Simulation summary

* NbTiC2 in Pmmn: SG4 formation energy -0.81 eV per atom
* MgSiF6 in R-3: hybrid DFT (HSE06) formation energy -3.50 eV per atom
* CaRhSn5 in P4/mmm: DFT (PBEsol) formation energy -0.42 eV per atom
* InScYN₃ in Imm2, No. 44: vdW-DF-cx (remark: doubtful: it includes the strain energy of another functional's geometry) formation energy -1.29 eV per atom
* P₂S₃ in P2₁/c, No. 14: r2SCAN+D3(BJ)-ATM formation energy -0.25 eV per atom; vs expt.: P2S3 (phase not stated): formation enthalpy = -19.2 kcal/mol (298 K)
* AgNa₂PO₄ in I-42m, No. 121: DFT (r2SCAN) formation energy -1.97 eV per atom
* PdCl₄ in I4₁md, No. 109: DFT (PBEsol) formation energy -0.33 eV per atom
* ZnHgMg₂Te₄ in P-4m2, No. 115: DFT (PBEsol) formation energy -0.53 eV per atom
* ZrHf₂Te₃H₆ in Cm, No. 8: DFT (LDA) (remark: doubtful: it includes the strain energy of another functional's geometry) formation energy -0.72 eV per atom
* TiAl₂MgO₆ in R3, No. 146: RPA@r2SCAN formation energy -3.25 eV per atom
* Al₂Ga₅InSb₈ in R3m, No. 160: DFT (PBEsol) formation energy -0.10 eV per atom
* CaSrBaS₃ in C2/m, No. 12: DFT (PBEsol) formation energy -2.16 eV per atom
* HfTi2InB in P4/mmm: DFT (PBEsol) formation energy -0.41 eV per atom
* Cu2ZnSnSe2S2 in Cmm2: WC formation energy -0.38 eV per atom
* Ag₅ZrO₃ in P31m, No. 157: DFT (LDA) formation energy -0.95 eV per atom
* D019 GaTi₃ in P6₃/mmc, No. 194: r2SCAN+rVV10 formation energy -0.37 eV per atom
* SnV₄C₂Se in P-6m2, No. 187: PET-MAD-S 1.6 (machine-learned potential) formation energy -0.55 eV per atom
* TaW₃ in R-3m, No. 166: SOGGA formation energy -0.09 eV per atom
* LaYTe2F2 in P2/m: hybrid DFT (HSE06) formation energy -2.81 eV per atom
* Mg₂STe in I-42d, No. 122: DFT (LDA) (remark: doubtful: it includes the strain energy of another functional's geometry) formation energy -1.15 eV per atom
* HfWGeSi3 in P4mm: WC formation energy -0.32 eV per atom
* Zr₂HfO in Cmmm, No. 65: DFT (PBEsol) formation energy -1.44 eV per atom
* BaGa2Sn3 in P6/mmm: DFT (r2SCAN) formation energy -0.20 eV per atom
* SnIrScMg in F-43m, No. 216: DFT (LDA) formation energy -0.60 eV per atom